According to HSE06 hybrid DFT, the (101) face of Ta<sub>2</sub>La<sub>3</sub>N<sub>6</sub> [I4/mmm] (film thickness 11.9 Å) has a computed electronic band gap of 0.00 eV.
At the r²SCAN+D3(BJ) level, Ga2SeS [R3m] shows a volume of 22.9 Å³/atom.
At the HSE06 hybrid DFT level, Fe substituting for Pd (next to 4 Mn and 8 Pt) in MnPt4Pd3 [C2/m] (1 in 12) shows an electronic density of states near the Fermi level (within about 0.4 eV) of 0.545 states/eV per atom, a spin polarization near the Fermi level of -19.51 %, a total magnetic moment per cell of 29.6 μB and a max. atomic spin moment m<sub>s</sub> of 4.269 μB.
At the DFT (PBEsol) level, a neutral Bi vacancy in Cs2AuBi [Cmcm] (32-atom cell) (remark: doubtful: the moment doesn't fit the electron count, so bands are partly filled on this k-mesh) shows a total magnetic moment per cell of 0.511 μB and a max. atomic spin moment m<sub>s</sub> of 0.015 μB.
At the HSE03 level, the Nb<sub>Ag</sub> defect (site 1 of 2) in 4H hexagonal Ag (substituted fraction x = 1/36) shows an electronic density of states near the Fermi level (within about 0.4 eV) of 0.323 states/eV per atom.
At the r2SCAN meta-GGA level, ordered Hf<sub>0.75</sub>Zr<sub>0.25</sub>Se<sub>2</sub> [P1] shows a crystallographic density D<sub>x</sub> of 7.599 g cm⁻³, an average distance from each atom to its closest neighbor of 2.642 angstrom, an a of 6.371 angstrom, a unit-cell edge length b of 6.461 angstrom, a unit-cell parameter c of 6.680 angstrom and a mean Zr–neighbor distance (7 nearest neighbors) of 2.764 angstrom.
According to PET-OMAD-S+D3(BJ) (machine-learned potential), Bi<sub>8</sub>Se<sub>5</sub>Cl [R-3m] (long dopant–dopant distance) has a pair interaction energy (negative = attractive) of 0.156 eV.
According to DFT (PBEsol), the (001) surface of Ir8Rh2Co [C2/m] (5.8 Å film) has a work function φ of 4.82 eV.